DFT results

We ran rev-vdW-DF2 on the reaction chain-C6* → 2 CCC* on Mo(110) (chain-C6: a chain of bare carbon atoms) (remark: not checked against measurements) and found that its reaction energy with each species adsorbed separately is -0.11 eV. When the reaction C4H10O3P* + H2O → BuPO3H2 + OH* at a full inhibitor layer of butylphosphonic acid (bound by BuPO3H2 → PC4H10O3* + ½ H2; 5.7 per nm²) on bare ruthenium(0001) (simulation cell cross-section 1.57 nm²) is calculated with RPBE//r2SCAN+rVV10 (remark: r2SCAN+rVV10 missed its lab check on layers' densities and losses; other bonds change too), the reaction energy with the products still adsorbed, referenced to the separated reactants is 1.71 eV, the ΔE_rxn (separated reactants → separated products) is -1.40 eV and the product desorption energy is -3.11 eV. When the reaction O-H* + AlMe3 → O-AlMe2* + CH4 (AlMe3 = trimethylaluminium) at a full inhibitor layer of acetic acid (bound by AcOH + OH* → C2H3O2* + H2O; 5.4 per nm²), less one molecule per cell, on amorphous Al2O3 surface bearing 7.2 OH groups per nm² (simulation cell cross-section 1.11 nm²) is calculated with r2SCAN+rVV10 (remark: not checked against measurements; one patch of a glass that a learned potential made; the reference layer relaxed to a lower form; the slab has a lower form), the reaction energy with the products still adsorbed, referenced to the separated reactants is -2.27 eV and the ΔE_rxn (separated reactants → separated products) is -2.14 eV. When CHCCHCHC(a) → CCHCHC(a) + CH(a) on the rhodium (111) surface is calculated with RPBE//rev-vdW-DF2 (remark: not checked against measurements), the reaction energy with each species adsorbed separately is -0.22 eV. We ran rev-vdW-DF2//r2SCAN+rVV10 on the reaction Ru(tmm)(CO)3 → Ru(tmm)(CO)2* + CO* (Ru(tmm)(CO)3 = tricarbonyl(trimethylenemethane)ruthenium) at a full inhibitor layer of trimethoxy(propyl)silane (bound by Si(nPr)(OMe)3 → SiC5H13O2* + CH2O* + ½ H2; 2.0 per nm²) on bare W(110) (1.48 nm² cell) (remark: not checked against measurements; a spectator ligand has slipped on or left its metal; other bonds change too; the inhibitors move aside, over an unknown barrier) and found that its reaction energy with the products still adsorbed, referenced to the separated reactants is 0.20 eV. We ran r2SCAN+rVV10//rev-vdW-DF2 on cyclo[C(C)CHCHCHCH](ads) + O(ads) → cyclo[C(C)CCHCHCH](ads) + OH(ads) on Ir(111) (remark: not checked against measurements) and found that its reaction energy with each species adsorbed separately is 0.63 eV. When the reaction WF6 → WF5* + F* at a full inhibitor layer of (dimethylamino)trimethylsilane (bound by SiMe3(NMe2) + H* → SiC3H9* + C2H7N; 2.8 per nm²) on amorphous SiO2 surface bearing 4.1 OH groups per nm² (simulation cell cross-section 1.45 nm²) is calculated with rev-vdW-DF2//r2SCAN+rVV10 (remark: not checked against measurements; one patch of a glass that a learned potential made; the slab has a lower form), the reaction energy with the products still adsorbed, referenced to the separated reactants is 0.81 eV. When hydrogen loss from adsorbed HN(CH3)2 (HN(CH3)2* → N(CH3)2* + H*) on the Si/Ti-terminated C54-TiSi2(131) slab with bulk axes a < b < c is calculated with r2SCAN+rVV10//rev-vdW-DF2 (remark: not checked against measurements), the reaction energy with each species adsorbed separately is 0.36 eV.